First-principles data

We ran LAK with a full core hole on r2SCAN geometries on an O atom (neighbours Ga at 1.90 Å (which has 4 O), Ga at 1.94 Å (5 O), Zn at 2.12 Å (5 O), In at 2.17 Å (6 O)) in underdense amorphous InGaZnO4 of density 5.53 g/cm³ (pristine, quenched model 5, 1 eV broadening, energies calibrated against the measured ZnO peak) (remark: not checked against measurements; a learned potential made the glass) and found that its peak absorption cross section at the oxygen K edge (1st peak out of 2) is 1.18 Mb and its O K-edge absorption cross section at the 2nd of 2 peaks is 0.55 Mb.

When an O atom (neighbours Ga at 1.85 Å (which has 4 O), Zn at 2.04 Å (4 O), In at 2.11 Å (5 O), Zn at 2.26 Å (4 O); 3.52 Å from the defect) at an O vacancy (charge +2; the missing O was bonded to 1 In, 1 Ga and 1 Zn; nearest metals Ga at 1.8 Å, Zn at 2.1 Å, In at 2.4 Å, Zn at 3.3 Å and In at 3.4 Å) in amorphous In-Ga-Zn-O (In:Ga:Zn = 5:1:3) (spectrum broadened by 1 eV, photon energies calibrated using the experimental ZnO peak) is calculated with r2SCAN with a full core hole (remark: not checked against measurements; a learned potential made the glass), the peak absorption cross section at the oxygen K edge (1st peak out of 4) is 1.06 Mb, the O K-edge absorption cross section at the 2nd of 4 peaks is 1.06 Mb, the O K-edge XAS peak height (absolute cross section, 3rd of 4 peaks) is 0.48 Mb and the oxygen K-edge X-ray absorption cross section at peak 4 of 4 is 0.42 Mb.

We ran LAK with a full core hole on r2SCAN geometries on an O atom (neighbours Ga at 1.87 Å (which has 4 O), In at 2.25 Å (5 O), In at 2.25 Å (5 O), In at 2.41 Å (6 O)) in amorphous In-Ga-Zn-O (In:Ga:Zn = 2:3:1) (pristine, quenched model 5, 1 eV broadening, energies calibrated against the measured ZnO peak) (remark: not checked against measurements; a learned potential made the glass) and found that its peak absorption cross section at the oxygen K edge (1st peak out of 4) is 0.87 Mb, its O K-edge absorption cross section at the 2nd of 4 peaks is 1.02 Mb, its O K-edge XAS peak height (absolute cross section, 3rd of 4 peaks) is 0.50 Mb and its oxygen K-edge X-ray absorption cross section at peak 4 of 4 is 0.39 Mb.

When an O atom (neighbours Ga at 1.84 Å (which has 5 O), Ga at 1.87 Å (4 O), Ga at 1.97 Å (6 O)) in amorphous ternary oxide containing indium and gallium in a mole ratio of 1 to 5 (pristine, quenched model 8, 1 eV broadening, energies calibrated against the measured ZnO peak) is calculated with r2SCAN with half a core hole (remark: not checked against measurements; a learned potential made the glass), the peak absorption cross section at the oxygen K edge (1st peak out of 3) is 1.57 Mb, the O K-edge absorption cross section at the 2nd of 3 peaks is 1.28 Mb and the O K-edge XAS peak height (absolute cross section, 3rd of 3 peaks) is 0.49 Mb.

We ran LAK with a full core hole on r2SCAN geometries on an O atom (neighbours Ga at 1.92 Å (which has 4 O), Zn at 1.99 Å (4 O), Zn at 2.00 Å (4 O), Zn at 2.01 Å (4 O)) in amorphous ternary oxide containing gallium and zinc in a mole ratio of 1 to 2 (pristine, quenched model 7, 1 eV broadening, energies calibrated against the measured ZnO peak) (remark: not checked against measurements; a learned potential made the glass) and found that its peak absorption cross section at the oxygen K edge (1st peak out of 4) is 1.05 Mb, its O K-edge absorption cross section at the 2nd of 4 peaks is 0.83 Mb, its O K-edge XAS peak height (absolute cross section, 3rd of 4 peaks) is 0.69 Mb and its oxygen K-edge X-ray absorption cross section at peak 4 of 4 is 0.39 Mb.

When an O atom (neighbours Ga at 1.83 Å (which has 4 O), Zn at 1.92 Å (4 O), Zn at 2.03 Å (4 O), Zn at 2.14 Å (3 O); 2.46 Å from the defect) at an O vacancy (charge 0; the missing O was bonded to 1 Ga and 2 Zn; nearest metals Zn at 1.6 Å, Zn at 1.6 Å, Ga at 2.4 Å, Zn at 2.7 Å and Zn at 2.8 Å) in amorphous Ga-Zn oxide (Ga:Zn = 1:5) (1 eV broadening, energy scale calibrated to ZnO's measured peak) is calculated with r2SCAN with half a core hole (remark: not checked against measurements; a learned potential made the glass), the maximum cross section σ_max of the sole O K-edge absorption peak is 1.54 Mb.

We ran r2SCAN with a full core hole on an O atom (neighbours Ga at 1.88 Å (which has 5 O), Ga at 1.89 Å (4 O), Zn at 1.95 Å (5 O), Zn at 2.47 Å (5 O)) in amorphous ternary oxide containing gallium and zinc in a mole ratio of 1 to 1 (pristine, quenched model 7, 1 eV broadening, energies calibrated against the measured ZnO peak) (remark: not checked against measurements; a learned potential made the glass) and found that its peak absorption cross section at the oxygen K edge (1st peak out of 3) is 1.09 Mb, its O K-edge absorption cross section at the 2nd of 3 peaks is 0.63 Mb and its O K-edge XAS peak height (absolute cross section, 3rd of 3 peaks) is 0.85 Mb.

When an O atom (neighbours Zn at 2.05 Å (which has 4 O), In at 2.14 Å (6 O), In at 2.15 Å (5 O), In at 2.18 Å (6 O)) in amorphous In-Ga-Zn-O (In:Ga:Zn = 2:2:1) (pristine, quenched model 8, 1 eV broadening, energies calibrated against the measured ZnO peak) is calculated with LAK with a full core hole on r2SCAN geometries (remark: not checked against measurements; a learned potential made the glass), the peak absorption cross section at the oxygen K edge (1st peak out of 2) is 0.85 Mb and the O K-edge absorption cross section at the 2nd of 2 peaks is 0.95 Mb.

We ran r2SCAN with a full core hole on an O atom (of a hydroxyl; neighbours In at 2.07 Å (which has 5 O), In at 2.15 Å (6 O); H at 0.989 Å; 0.99 Å from the defect) at interstitial H (charge +1; as a hydroxyl; nearest metals Zn at 2.4 Å, In at 2.6 Å, In at 2.7 Å, In at 2.7 Å and Zn at 3.0 Å) in amorphous In-Zn oxide (In:Zn = 2:1) (1 eV broadening, energy scale calibrated to ZnO's measured peak) (remark: not checked against measurements; a learned potential made the glass; includes a lasting rearrangement of the glass) and found that its peak absorption cross section at the oxygen K edge (1st peak out of 2) is 0.91 Mb and its O K-edge absorption cross section at the 2nd of 2 peaks is 1.33 Mb.

When an O atom (neighbours Zn at 1.82 Å (which has 4 O), Zn at 1.91 Å (4 O), In at 2.14 Å (6 O)) in amorphous In-Ga-Zn oxide (In:Ga:Zn = 1:1:2) (defect-free, quenched sample 8, 1 eV broadening, energy scale calibrated to ZnO's measured peak) is calculated with r2SCAN with half a core hole (remark: not checked against measurements; a learned potential made the glass), the peak absorption cross section at the oxygen K edge (1st peak out of 4) is 0.78 Mb, the O K-edge absorption cross section at the 2nd of 4 peaks is 1.19 Mb, the O K-edge XAS peak height (absolute cross section, 3rd of 4 peaks) is 0.71 Mb and the oxygen K-edge X-ray absorption cross section at peak 4 of 4 is 0.50 Mb.

We ran r2SCAN with a full core hole on an O atom (neighbours Ga at 1.83 Å (which has 4 O), Ga at 2.04 Å (5 O), Ga at 2.06 Å (5 O), Ga at 2.10 Å (5 O)) in amorphous ternary oxide containing indium and gallium in a mole ratio of 1 to 2 (pristine, quenched model 8, 1 eV broadening, energies calibrated against the measured ZnO peak) (remark: not checked against measurements; a learned potential made the glass) and found that its peak absorption cross section at the oxygen K edge (1st peak out of 2) is 1.24 Mb and its O K-edge absorption cross section at the 2nd of 2 peaks is 0.85 Mb.

We ran LAK with a full core hole on r2SCAN geometries on an O atom (neighbours Zn at 2.00 Å (which has 4 O), Zn at 2.09 Å (4 O), In at 2.11 Å (5 O), In at 2.20 Å (6 O)) in amorphous In-Ga-Zn oxide (In:Ga:Zn = 1:1:4) (defect-free, quenched sample 6, 1 eV broadening, energy scale calibrated to ZnO's measured peak) (remark: not checked against measurements; a learned potential made the glass) and found that its peak absorption cross section at the oxygen K edge (1st peak out of 3) is 0.98 Mb, its O K-edge absorption cross section at the 2nd of 3 peaks is 0.84 Mb and its O K-edge XAS peak height (absolute cross section, 3rd of 3 peaks) is 0.63 Mb.

We ran LAK with a full core hole on r2SCAN geometries on an O atom (neighbours Ga at 1.86 Å (which has 4 O), Ga at 1.87 Å (4 O), Zn at 2.32 Å (5 O), In at 2.42 Å (4 O); 3.23 Å from the defect) at an O vacancy (charge 0; the missing O was bonded to 1 In and 1 Ga; nearest metals Ga at 1.6 Å, In at 1.7 Å, Ga at 2.8 Å, Zn at 3.0 Å and Ga at 3.7 Å) in amorphous In-Ga-Zn-O (In:Ga:Zn = 1:4:1) (spectrum broadened by 1 eV, photon energies calibrated using the experimental ZnO peak) (remark: not checked against measurements; a learned potential made the glass) and found that its peak absorption cross section at the oxygen K edge (1st peak out of 3) is 1.23 Mb, its O K-edge absorption cross section at the 2nd of 3 peaks is 1.01 Mb and its O K-edge XAS peak height (absolute cross section, 3rd of 3 peaks) is 0.48 Mb.

When an O atom (neighbours Ga at 1.84 Å (which has 4 O), Ga at 1.86 Å (5 O), In at 2.22 Å (6 O)) in amorphous In-Ga-Zn-O (In:Ga:Zn = 1:3:2) (pristine, quenched model 8, 1 eV broadening, energies calibrated against the measured ZnO peak) is calculated with LAK with a full core hole on r2SCAN geometries (remark: not checked against measurements; a learned potential made the glass), the peak absorption cross section at the oxygen K edge (1st peak out of 2) is 1.17 Mb and the O K-edge absorption cross section at the 2nd of 2 peaks is 0.78 Mb.

When an O atom (neighbours Zn at 1.92 Å (which has 4 O), In at 2.10 Å (6 O), In at 2.15 Å (6 O), In at 2.25 Å (6 O)) in amorphous In-Ga-Zn oxide (In:Ga:Zn = 2:1:3) (defect-free, quenched sample 1, rearranged to a lower form, 1 eV broadening, energy scale calibrated to ZnO's measured peak) is calculated with r2SCAN with a full core hole (remark: not checked against measurements; a learned potential made the glass), the peak absorption cross section at the oxygen K edge (1st peak out of 2) is 1.07 Mb and the O K-edge absorption cross section at the 2nd of 2 peaks is 0.72 Mb.

When an O atom (neighbours In at 2.07 Å (which has 6 O), In at 2.16 Å (6 O), In at 2.19 Å (5 O), In at 2.21 Å (5 O)) in amorphous ternary oxide containing indium and gallium in a mole ratio of 1 to 1 (pristine, quenched model 7, 1 eV broadening, energies calibrated against the measured ZnO peak) is calculated with LAK with a full core hole on r2SCAN geometries (remark: not checked against measurements; a learned potential made the glass), the peak absorption cross section at the oxygen K edge (1st peak out of 2) is 1.10 Mb and the O K-edge absorption cross section at the 2nd of 2 peaks is 0.76 Mb.